With DFT (PBEsol), we obtain for wurtzite BeO with Zn on 41.7% of the cation sites (stress-free, one quasi-random Be28Zn20O48 cell, lowest unconstrained path found for polarization reversal in 48 formula units) (remark: not checked against measurements) an energy barrier to polarisation reversal, ΔEb of 48.4 meV per formula unit.
With optB88-vdW//rev-vdW-DF2, we obtain for the reaction SiH2Cl2* → SiH2Cl* + Cl* on Si-terminated C54-TiSi2(111) precovered with 5.9 I per nm² (1.36 nm² cell) (remark: the same calculation in rev-vdW-DF2 missed its lab check on clean surfaces' barriers; the surface itself rearranges; the layer rearranges into a lower form than its reference; the layer has a lower arrangement that the search missed; counts from the reactant's rearranged layer; the saddle is mainly another motion than the bond's breaking) an ETS − EIS, with the adsorbed reactant as initial state of 1.43 eV.
With HISS, we obtain for Au on In's site in bixbyite In2O3 (Ia-3) (on the In site with 6 O neighbours at a mean 2.18 Å, net spin 1 μB at charge +1 and 0 μB at charge 0, in a metastable form at charge 0) (remark: one charge is never the lowest (negative U); the host also self-traps holes; such values missed their lab check) a free-to-bound emission linewidth at 0 K (hole capture in charge state 0) of 0.46 eV.
Calculations on the elementary step CH2NH* → CH2* + NH* on the Al-terminated D0₂₃-ZrAl3(110) slab with harmonic transition-state theory on optB88-vdW//rev-vdW-DF2 (remark: the same calculation in rev-vdW-DF2 missed its lab check on barriers) yield a log10(k1/s⁻¹), forward step, T = 200 °C of 3.8, a log10(k1/s⁻¹), forward step, T = 300 °C of 5.5, a log10(k1/s⁻¹), forward step, T = 400 °C of 6.8, a log10 of the reverse reaction rate per site in s⁻¹ at unit coverages and 300 °C of -7.6 and a log10 of the fraction of gas-phase collisions with the surface that lead to reaction at 300 °C of 0.0.
With DFT (PBEsol), we obtain for As at the Σ5 (310)/[001] symmetric tilt GB in body-centred cubic Mo (Γ = 1/0.78 atoms/nm²) (remark: the same calculation in r2SCAN missed its lab check) a solute binding energy at the most stable site relative to a substitutional site in bulk Mo, negative if bound of -0.88 eV.
Calculations on an O atom (bonded to 1 In, 1 Ga and 1 Zn; 3.43 Å from the defect) at an O vacancy (charge +2; the missing O was bonded to 1 In and 2 Ga; nearest metals Ga at 2.6 Å, In at 2.6 Å, Ga at 2.8 Å, Ga at 3.0 Å and Ga at 3.2 Å) in amorphous 1:4:1 indium-gallium-zinc oxide with LAK on r2SCAN geometries (remark: such values missed their lab check; a learned potential made the glass) yield a nuclear quadrupole coupling constant C_Q of ¹⁷O of 4.91 MHz.
Calculations on a perovskite SrZrO3/BaZrO3 (111) superlattice (superlattice of 3 and 1 alternating cation planes, stress-free, P21, pseudocubic a ≤ b ≤ c, clamped single domain at 0 K) with DFT-LDA (remark: not checked against measurements; the cell is polar, so this may be a frozen ferroelectric's response) yield an effective dielectric permittivity across the layers for a field swing of ±1 MV/cm of 37.1, an out-of-plane polarisation induced by a field of 1 MV/cm of 3.20 μC/cm2 and a stored energy density U at 1 MV/cm along the stacking direction of 1.59 J/cm³.
With G0W0@ωB97X-D3(BJ)//ωB97X-D3(BJ), we obtain for gaseous ZnMe(vinyl) (name: methyl(vinyl)zinc) a BE of occupied level 1 (levels counted from the highest, degeneracies grouped) of 9.7 eV.
With DFT (r2SCAN), we obtain for Sb on N's site in wurtzite AlN (P63mc) (net spin 2 μB at charge +2 and 1 μB at charge +1) (remark: the spin is unsure) a total mass-weighted distortion ΔQ (+2/+1) of 1.27 amu^½ Å and a maximum atomic displacement between charge states +2 and +1 of 0.08 angstrom.
With HSE06 on r2SCAN geometries, we obtain for Sc interstitial in hydrogenated amorphous silicon nitride (a-SiN:H, 20 at.% H) (in charge state +3, EF = (E_VBM + E_CBM)/2, averaged over the most favourable site per cell) (remark: not checked against measurements; the glass is a bond-switching model) a solution energy relative to a free Sc atom of -3.14 eV.
With PBEsol on HSE06 geometries, we obtain for Sn-site Sb neighboring Sn-site Zn in rutile SnO2 (P4_2/mnm) (charge 0, spin 1/2, about Cs symmetry, nucleus: Sn with 6 O at 2.00 to 2.13 Å, 2.13 Å from the atom with the most spin) (remark: the isotropic part lacks core polarization) an isotropic ¹¹⁹Sn hyperfine coupling constant A_iso of 164 MHz and an axial component b of the tin-119 hyperfine tensor (A∥ = A_iso + 2b) of 3.57 MHz.
With r2SCAN+rVV10, we obtain for a surface O atom (bonded to 2 Al, and to In of the adsorbate; level with the adsorbate-free surface's top heavy atom; one of 2 alike) beside the adsorbed product of the step O-H* + O-InMe2* → (O)2InMe* + CH4 (earlier: InMe3 binds at O-H and loses Me as CH4) on hydroxylated α-Al2O3(0001), with 15.3 bridging OH per nm² (coverage 0.73 per nm²) (remark: the product may have lower forms) a minimum O–Al bond length of 1.77 angstrom, an O-Al bond length (max) of 1.86 angstrom and an O(surface)-In(adsorbate) bond distance of 2.01 angstrom.
Calculations on antisite Si on the Hf sublattice neighboring an O vacancy defect in tetragonal HfSiO4 (I4_1/amd) (charge +1, spin 1/2, about Cs symmetry, nucleus: Si with 5 O at 1.69 to 1.98 Å and 1 Si at 2.54 Å, part of the defect, 4.28 Å from the atom with the most spin) with DD-PBE0 on HSE06 geometries (remark: this charge is never the stable one; the isotropic part lacks core polarization) yield a ²⁹Si isotropic hyperfine coupling constant of 0.04 MHz and an A_dip(²⁹Si) (A∥ = A_iso + 2A_dip) of -0.40 MHz.
Calculations on the reaction 1/2 H2(g) → H(surface) on H-covered Au(100) at a coverage of 0.7 H atoms/nm², starting from the clean surface (surface unit cell of 1.34 nm²) with RPBE//r2SCAN+rVV10 (remark: r2SCAN+rVV10 missed its lab check) yield a mean reaction energy between zero coverage and this coverage of 0.27 eV.
With rev-vdW-DF2, we obtain for an ordered monolayer of the thiol C6H5F9S (R-SH → RS* + ½ H2, R = 1H,1H,2H,2H-perfluorohexyl) on adsorbate-free Rh(111) surface (remark: this kind of calculation missed its lab check) a SAM packing density with the lowest energy per adsorbate (2.3 vs 2.68 vs 3.22) of 2.68 molecules/nm².
With DFT (r2SCAN), we obtain for cubic V (Im-3m) (under [111] uniaxial tensile stress) a lateral strain in the [1-10] direction at 7.5% elongation of -3.2 %, a lateral strain in the [1-10] direction at 10% elongation of -4.2 %, a lateral strain in the [1-10] direction at 12.5% elongation of -4.9 %, a lateral strain in the [1-10] direction at 15% elongation of -5.5 %, a lateral strain in the [1-10] direction at 17.5% elongation of -6.0 % and a lateral strain in the [1-10] direction at 20% elongation of -6.4 %.
With RPBE on r2SCAN geometries, we obtain for N-site Pt in tetragonal Mo2N (I4_1/amd) (remark: not checked against measurements; the host's order may not be its lowest; the perfect host can distort, which makes this less sure) a dissolution energy of Pt with bulk Pt and N2 as reference states of 5.11 eV.
Calculations on an interfacial As dangling bond backed by two Ga and one Al, with H added, in Al2O3 on As-terminated GaAs(001) (1.0 Å deep in GaAs, measured from interface 2, its As-terminated (001) bottom face adjoining Al2O3) with TASK (remark: one site in one model; one charge is only metastable; a lower structure may be missing; a nearby site is lower; a lower state of another sort isn't counted; the same calculation in HSE06 missed its lab check) yield a +1/0 CTL relative to the GaAs VBM of -0.84 eV.
With r2SCAN ΔSCF on r2SCAN+rVV10 geometries, we obtain for an S atom (bonded to O and Cl, and to O of the surface; accepting an H bond from O) of intact adsorbed SOCl2 on hydroxylated m-HfO2(-111) with terminal and bridging OH coverages of 2.3 and 2.3 nm⁻² (adsorbed at an areal density of 0.76/nm²) (remark: its lab check passed, but had no case like this; partly dissociated, with a bond stretched by over 18%; at best metastable, as a reacted form is lower; less sure, as electrons probably drifted into a level that the hole pulls down) a S 2p3/2 core-level binding energy (CLBE, from the surface's pre-adsorption vacuum level, aligned to one measured peak) of 171.96 eV.
Calculations on polar orthorhombic (Pca21) Hf0.5Zr0.5O2 with Eu on 12.5% of the cation sites and compensating vacancies on 3.12% of the O sites (unstressed, disorder represented by a single Hf14Zr14Eu4O62 quasirandom cell) with r2SCAN+rVV10 yield a density (ρ) of 8.089 g cm⁻³ and an effective polar phonon frequency ω_eff of 285 1/cm.
Calculations on a C atom (bonded to H and 2 O) of intact adsorbed HCOOH on bare Cu2O(111) surface (adsorbed at an areal density of 0.81/nm²) with PBEsol ΔSCF on r2SCAN+rVV10 geometries (remark: not checked against measurements; another termination may be more stable; the surface is metastable, as it has a lower form; partly dissociated, with a bond stretched by over 18%; includes a rearrangement of the slab; less sure, as electrons probably drifted into a level that the hole pulls down) yield a C 1s core-level binding energy shift ΔEB referenced to C coordinated by H and 2 O in the free HCOOH molecule of -2.66 eV.
With DFT (r2SCAN), we obtain for an In atom (bonded to 4 O and 1 H; to 5 O without the defect; 2.12 Å from the defect) at an O vacancy holding one H (charge +1; as H on metal; the missing O was bonded to 2 In and 2 Ga; nearest metals Ga at 1.9 Å, In at 2.1 Å, In at 2.3 Å, Ga at 2.5 Å and Ga at 3.7 Å) in a-InGaO (In:Ga = 1:2) (remark: not checked against measurements; a learned potential made the glass; the structure isn't a minimum in HSE06; without the cell's charged background, about 0.2 eV higher per unit of positive charge; with the core hole its sign may differ) an initial-state In 1s core-level binding energy shift relative to the In average in the defect-free film of 0.29 eV and an initial-state In 1s core-level binding energy shift relative to the same atom in the defect-free structure of 0.02 eV.
With ωB97M-V/SMD//B3LYP-D4, we obtain for the third intermediate in the aqueous oxidation of the Ge-Si bond of GeH(OH)2-SiH3 (a cluster model of SiGe) by H2O2 with HCl (3 further explicit waters, etchant at 1 mol/L, its parts already together, multistep oxidation; at this point: with the bond broken and nothing in its place) an intrinsic atomic orbital partial charge on the central germanium atom of 0.53 e and an IAO partial charge of the leaving silicon atom of 1.02 e.
With r2SCAN+rVV10, we obtain for free-standing puckered SnSe ML with Al at one Sn site (remark: such values missed their lab check) an ε(0/+1) − Ev of 0.84 eV, an Ec − ε(0/+1) of 0.54 eV and a defect level ε(+1/0) with respect to the vacuum level of -3.81 eV.